Simulation summary

near-interfacial V_O defect with one N atom added, a-Al$_{2}$O$_{3}$ on a-InGaZnO$_{4}$, 0.6 Å into the amorphous Al2O3 from interface 1 by HSE06 (remark: one site in one model; a metastable level; the passivant doesn't stay bonded at the defect; includes a wider rearrangement of the stack; an unsure charge correction; its depth differs with its charge; this method missed its lab check) → transition level above valence band of amorphous InGaZnO4 (+5/+4) 1.96 eV
the transition state of the gas-phase protolysis SiCl(CH3)2(NH2) + NH3 → SiCl(CH3)(NH2)2 + CH4, singlet path by ωB97X-D3(BJ) → H-C distance (forming bond) 1.49 Å, H-C Mayer bond order (forming bond) 0.38
AbbA BaaB-stacked GaSe-type In$_{2}$SeTe bilayer, upper layer Se-In-In-Te and lower layer Te-In-In-Se from the bottom, sites lettered from the bottom, anions in capitals by rev-vdW-DF2 (remark: not checked against measurements; sensitive to the choice of valence shells) → interlayer spacing between the facing atomic planes 3.031 Å
polar orthorhombic (Pca21) Hf0.75Zr0.25O2 with Sr on 6.25% of the cation sites and compensating vacancies on 3.12% of the O sites, stress-free, one quasi-random Hf23Zr7Sr2O62 cell, lowest unconstrained path found for polarization reversal in 32 formula units by r²SCAN (remark: not checked against measurements) → switching barrier 27.1 meV per formula unit
Co(CH$_{2}$CHCH$_{2}$)(CO)$_{3}$* dissociation to Co(CH$_{2}$CHCH)(CO)$_{3}$* and H* on the Co/Si-terminated CoSi(100) surface at a preadsorbed CH$_{2}$CHCH$_{2}$ coverage of 2.6 nm⁻², 1.56 nm² cell by harmonic transition-state theory on optB88-vdW//rev-vdW-DF2 (remark: the same calculation in rev-vdW-DF2 missed its lab check on clean surfaces' barriers; any barrier to entering the layer is left out; may be too fast, as any rise to the separated fragments isn't counted) → log10 of the reaction probability per collision from the gas (300 °C, if the layer doesn't block it) 0.0
InGaZnO4 (P2/m), Si on Ga's site next to a vacancy of In, with its cations ordered, on the In site with 6 O neighbours at a mean 2.19 Å, net spin 1 μB at charge +1 and 2 μB at charge 0, in a metastable form at charge +1 and 0 by HISS (remark: the same atoms are lower as another defect; may be a broken-symmetry spin state; one charge is never the lowest (negative U); from an extrapolated curve; such values missed their lab check) → relaxation energy (charge +1, from the geometry of charge 0) 0.96 eV, Huang Rhys factor (charge +1, from the geometry of charge 0) 36
diamond cubic Si, substitutional zinc adjacent to interstitial sodium (Zn$_{\mathrm{Si}}$–Na$_{\mathrm{i}}$), net spin 1 μB at charge 0 and 0 μB at charge -1 by HISS (remark: such values missed their lab check) → emission width at 0 K (electron capture at charge 0) 0.20 eV, emission width at 0 K (hole capture at charge -1) 0.11 eV
amorphous oxide with a metal composition of In:Ga:Zn = 10:1:1, In atom (bonded to 6 O; 3.78 Å from the defect) at an O vacancy (charge 0; the missing O was bonded to 3 In; nearest metals In at 2.1 Å, In at 2.2 Å, In at 2.8 Å, In at 3.6 Å and In at 3.6 Å) by LAK on r²SCAN geometries (remark: such values missed their lab check, which had only other elements; a learned potential made the glass; it may ionize in a larger cell; includes a lasting rearrangement of the glass) → quadrupole coupling C_Q of ¹¹⁵In 150 MHz